{"compound": "monoclinic Cd4CaSe4Te", "space_group": "#8", "method": "r2SCAN", "remark": "doubtful: the cell and its end members may not have kept one structure", "mixing energy relative to Ca5Se4Te and Cd5Se4Te in the I4/m structure [meV atom⁻¹]": 5.271}
{"compound": "Ca3Cd2Se4Te", "space_group": "Cm", "method": "PBEsol", "remark": "doubtful: the cell and its end members may not have kept one structure", "mixing energy relative to Ca5Se4Te and Cd5Se4Te in the I4/m structure [meV atom⁻¹]": 17.25}
{"compound": "monoclinic Cd3Ca2Se4Te", "space_group": "#8", "method": "optB88-vdW", "remark": "doubtful: the cell and its end members may not have kept one structure", "mixing energy relative to Ca5Se4Te and Cd5Se4Te in the I4/m structure [meV atom⁻¹]": 9.267}